crystal & space group & case & theory & remark & result \\
\hline
Al3N2P & I-4m2 & Se substituting for P, 1 in 9 & HSE & - & energy of substitution 0.39 eV \\
V$_8$Ti$_2$GeSi$_5$ & P1, No. 1 & H$_\text{i}$ (q = 0) center, calculated in a cell of 32 atoms & GGA-PBEsol & doubtful: it relaxed to a cell whose proportions differ from the given one's by over 8% & electronic DOS in a window of about ±0.4 eV centered on the Fermi energy 0.766 states/eV per atom \\
magnesium titanium indium nitride (MgTi$_4$InN$_2$) & P$\bar{6}$m2, No. 187 & - & HSE & doubtful: it includes the strain energy of another functional's geometry & E$_f$ -1.08 eV atom⁻¹ \\
palladium indium sulfide (Pd$_2$InS$_3$) & P$\bar{3}$m1, No. 164 & Sn$_\text{In}$ center, 1 in every 6 substituted & r²SCAN & - & length of lattice vector a 7.214 angstrom; c-axis length 5.075 angstrom; average distance from the dopant site to its 6 nearest neighbors 2.774 angstrom; relative change in volume per atom 0.257 % \\